DFT results

a learned potential, on a structure that the potential relaxed and DFT didn't run on LiIr2SnSi2 [P63/mmc] finished: volume of the MLFF-optimized structure without DFT optimization = 14.63 A^3/atom, MLIP formation energy (MLIP-relaxed structure, no DFT relaxation) = -0.532 eV per atom, ΔE_MLIP vs. competing phases (MLIP-relaxed, not DFT-relaxed) = 36 meV per atom
a learned potential, on a structure that the potential relaxed and DFT didn't run on Zn2Pt3Se8 [R-3m] finished: volume of the MLFF-optimized structure without DFT optimization = 21.29 A^3/atom, MLIP formation energy (MLIP-relaxed structure, no DFT relaxation) = -0.415 eV per atom, ΔE_MLIP vs. competing phases (MLIP-relaxed, not DFT-relaxed) = 154 meV per atom